Simulation summary

TmNi2P2 in I4/mmm | DFT-r2SCAN | calculated electronic band gap: 0.0 eV
Au2Cu3Pt2 in #2, (001) face, film thickness 12.3 Å | DFT-r2SCAN | specific surface energy: 1.6 J/m^2
V2W in #164, (10-10) face, film thickness 7.3 Å | DFT-HSE06 | calculated electronic band gap: 0.0 eV
CoFeTiV in #216 | PBEsol+SOC | magnetic moment per atom: 0.4 Bohr magnetons per atom
ordered In0.6Ga0.4As0.5P0.3Sb0.2 in #8 | DFT (LDA) (remark: doubtful: it includes the strain energy of another functional's geometry) | formation energy per atom: -0.2 eV atom⁻¹
YbGa2Al2 in I4/mmm, (100) surface, 4.1 Å film | DFT-HSE06 (remark: doubtful: it includes the strain energy of another functional's geometry) | specific surface energy: 1.0 J/m^2
RbLaTl2I6 in R3, In substituting for Tl (site 1 of 2), 1 in 6 | DD-RSH-CAM | calculated widest DOS gap near the Fermi level E_F: 4.359 eV | calculated HOMO-LUMO energy gap ΔE_HL: 4.359 eV
In4PdPt3 in #229 | DFT-r2SCAN | crystal density: 13.56 g cm⁻³ | ⟨d_NN⟩: 2.839 angstrom | a-axis length: 6.557 angstrom | mean bond length at the Pd site for 8-fold coordination: 2.839 angstrom | mean bond length at the Pt site for 8-fold coordination: 2.839 angstrom
Hf2Zr2S5Se3 in P3m1, P substituting for S (site 5 of 5), 1 in 15 | r²SCAN+D3(BJ) | calculated HOMO-LUMO energy gap ΔE_HL: 0.000 eV
Au3In2Pd in #12, (001) face, film thickness 8.9 Å | HSE12s | calculated electronic band gap: 0.0 eV
Al3Hf12Ti in #123, Ar_{i}^0, supercell of 32 atoms | DFT-r2SCAN | near-Fermi-level density of states (DOS, window half-width ≈ 0.4 eV): 0.885 states/eV per atom
Hf2N6Sc3Zr in #12, Sc_{Hf}^0, 36-atom cell, μ_i = μ_i(pure element) | SOGGA11 (remark: doubtful: it includes the strain energy of another functional's geometry) | formation energy E_f: 0.1 eV
ordered Cd0.4Zn0.6S0.8Se0.2 in #119 | N12 | harmonic mean of the directional hole effective masses: 0.378 m_e
CoCuNiTi in #99, (110) face, film thickness 4.2 Å | PBEsol+DMFT | largest long-lived d-shell local moment in the paramagnetic state: 0.327 μB | largest instantaneous d-shell magnetic moment: 1.624 μB | quasiparticle mass enhancement 1/Z: 1.387
MoFe2Al in Fm-3m, (110) surface, 6.1 Å film | DFT-PBEsol (remark: not the ground state) | E_vac − E_F: 4.8 eV
CoNiCuSi in F-43m, Au substituting for Co, 1 in 8 | DFT-HSE06 (remark: doubtful: it includes the strain energy of another functional's geometry) | substitution energy E_sub: 0.8 eV
Mg2AgGa8 in P4/mmm | DFT-HSE06 | near-Fermi-level density of states (DOS, window half-width ≈ 0.4 eV): 0.316 states/eV per atom
VZn7 in #225, Va_{Zn}^0 (next to 12 Zn), supercell of 32 atoms | DFT-PBEsol (remark: doubtful: two programs disagree under PBEsol) | total spin moment per cell: 0.390 μB | max. atomic spin moment m_s: 0.865 μB
ThSi2-type yttrium disilicide, (110) face, film thickness 5.5 Å | r²SCAN+SOC | E_vac − E_F: 3.9 eV; vs measured: YSi2 (phase not stated): work function = 3.48 eV (thermionic emission)
Ni4Si4Zr3 in #71, Si_{i}^0, 33-atom cell, μ_i = μ_i(pure element) | DFT-r2SCAN | formation energy E_f: 2.4 eV
MgCdZn6O8 in P3m1, neutral O vacancy (site 4 of 4), 32-atom cell | DFT-r2SCAN | mean outward relaxation of the nearest neighbours around the defect: -0.156 angstrom | maximum host-atom displacement Δr_max: 0.489 angstrom
Mo3Ni2O8 in #186, Fe_{Ni} (4-fold site), sublattice concentration 1/4 | DFT-PBEsol (remark: doubtful: a label or description may not fit the structure that was computed) | substitution energy E_sub: -0.9 eV
AgCr4S8Zn in #216 | DFT-PBEsol | bulk modulus K: 98 GPa
Ru2Ni3Al5 in Cmmm | PET-OMat-S (machine-learned potential) | bulk modulus K: 171 GPa
I2OTh in #160, two-dimensional (2D) nanosheet, 2-layer-thick film | TASK | ionisation energy: 6.2 eV
CaNi3Ag2 in Cmmm | PET-OMat-S (machine-learned potential) | cell volume per atom: 16 Å3/atom
Mo3Ta4W2 in #164 | DFT-r2SCAN | a-axis length: 4.538 angstrom | lattice parameter c: 8.372 angstrom
S2SnSr in #11, (110) face, film thickness 8.8 Å | optB86b-vdW (remark: doubtful: it includes the strain energy of another functional's geometry) | specific surface energy: 0.4 J/m^2
Ag3CuGa4Pt8 in #71 | DFT-PBEsol | formation energy per atom: -0.4 eV atom⁻¹
Ca4NSb2 in #139, (100) face, film thickness 4.7 Å | DFT (LDA) (remark: doubtful: it includes the strain energy of another functional's geometry) | specific surface energy: 0.8 J/m^2
Mo8TaW2 in #12, (110) face, film thickness 12.4 Å | DFT-r2SCAN | E_vac − E_F: 4.0 eV
Sc4Sb3Se in Pmm2, Te substituting for Se, 1 in 4 | DFT-HSE06 | near-Fermi-level density of states (DOS, window half-width ≈ 0.4 eV): 0.312 states/eV per atom